Formula; System; Method; Remark; Fermi-referenced Rh 3d5/2 XPS binding energy calibrated to a single measured peak [eV]; ΔBE(Rh 3d5/2) vs. the substrate peak [eV]
clean Rh(111); "surface Rh atom (bonded to H and 9 Rh, and to Si of the adsorbate; 0.1 Å above the adsorbate-free surface's top heavy atom; one of 3 alike) beside reacted SiH3(NiPr2) (split into C6H14NSi (on Rh) and 3 × H (on Rh)), adsorbed at an areal density of 1.01/nm²"; RPBE ΔSCF on r2SCAN+rVV10 geometries; "its lab check passed, but had no case like this; other products may be lower"; 307.00; -0.22